In4GaP4As (I-4m2), neutral In vacancy (next to 2 As and 2 P), 30-atom cell, from the pure elements by PET-OMat-S (machine-learned potential) -> defect formation energy 2.3 eV
rubidium magnesium iridium chloride RbMgIrCl₆ (P312) by SevenNet-l3i5 (machine-learned potential) -> heat of formation -1.3 eV/atom
LaCuGa intermetallic (P31m) by DFT-PBEsol -> DOS near EF (about ±0.4 eV) 0.566 states/eV per atom
MgZn₂Cd₂HgTe₆ (Cm) by DFT-PBEsol -> average volume per atom 32 Å³ per atom
bismuth indium telluride BiInTe₃ (P2₁/m), 2D slab, 1-layer-thick film by HSE06+D3 -> calculated smallest direct gap 1.265 eV
PdAuBi₆ intermetallic (R-3) by DFT-PBEsol -> DOS near EF (about ±0.4 eV) 0.478 states/eV per atom
copper cadmium aluminum sulfide CuCdAlS₃ (Cm) by DFT (r2SCAN) -> average volume per atom 20 Å³ per atom
Sn4Si3Ge5 (P3m1), neutral Si-on-Sn antisite (site 4 of 4), 36-atom cell by MS1 -> calculated E_gap (HOMO-LUMO) 0.000 eV
ordered Cd₀.₇₅Zn₀.₂₅Se (P-43m), Zn-site Al, 1 of 4 replaced by DFT (LDA) -> substitutional energy 0.1 eV
lead cadmium tin telluride Pb₃CdSn₂Te₆ (Pm), neutral missing Sn atom (site 1 of 2), 24-site supercell by optB88-vdW -> DOS near EF (about ±0.4 eV) 0.315 states/eV per atom
lanthanum tin oxide LaSnO (P4/nmm), O-site N, 1 of 8 replaced by TM (remark: doubtful) -> DOS near EF (about ±0.4 eV) 0.322 states/eV per atom
titanium vanadium oxide TiVO₄ (C2/m) by DFT (r2SCAN) (remark: doubtful) -> reciprocal of the direction-averaged inverse hole effective mass 4.117 m0
Th2Pd2In (P4/mbm), neutral Th-on-In antisite, 30-atom cell by DFT (r2SCAN) -> average outward displacement of the defect's nearest neighbors 0.033 Å, largest atomic shift in the host crystal 0.213 Å
TiCu4ZnAl2 (P4/mmm), Au substituting for Zn, 1 in 4 by PET-OMat-S (machine-learned potential) -> substitutional energy 0.2 eV
Co₄PtNi₄ intermetallic (I4/mmm) by r2SCAN+rVV10 -> DOS near EF (about ±0.2 eV) 0.838 states/eV per atom, electron spin polarization in an energy window around EF -66.11 %, maximum local spin moment 2.017 Bohr magnetons
Mg₉In₂Sn intermetallic (P4/mmm), Mg-site Ag (site 1 of 4), 1 of 36 replaced by PBEsol+D3(BJ) (remark: doubtful: it includes the strain energy of another functional's geometry) -> substitutional energy 0.1 eV
wolframite-type indium orthoniobate, In-site Ga, 1 of 4 replaced by hybrid DFT (HSE06) (remark: doubtful: it includes the strain energy of another functional's geometry) -> substitutional energy -0.2 eV
Rb2NbF6 (P-3m1), O substituting for F, 1 in 18 by r2SCAN+rVV10 (remark: doubtful: the cells may differ in a second way, such as a distortion that only some of them made, so their differences needn't come from the stated change) -> substitutional energy -1.0 eV
Sr₂IrAuIn₄ intermetallic (Amm2), (010) surface, 4.5-Å-thick slab by DFT (r2SCAN) -> work function 3.2 eV
LaY₅Bi₆ intermetallic (C2/m), Bi-site Ge (site 2 of 2), 1 of 18 replaced by PET-OMat-S (machine-learned potential) -> substitutional energy 0.4 eV
Ca₄PdAg intermetallic (P4/mcc), Pd-site Pt, 1 of 4 replaced by DFT (r2SCAN) -> lattice parameter a 7.264 Å, c-axis length 6.661 Å, mean dopant–neighbour distance over the 10 closest atoms 3.107 Å, change in cell volume per atom -0.389 %
tetragonal VIr, Ir-site Mo, 1 of 16 replaced by PET-OMat-S (machine-learned potential) -> substitutional energy 1.4 eV
Sr₂ZnO₂I₂ (C2/m) by hybrid DFT (HSE06) -> calculated widest gap in the density of states around EF 4.262 eV, calculated E_gap (HOMO-LUMO) 4.262 eV
TaZrS4 (P2/m) by r2SCAN+D3(BJ) -> lattice parameter a 5.875 Å, unit-cell parameter b 3.492 Å, c-axis length 6.092 Å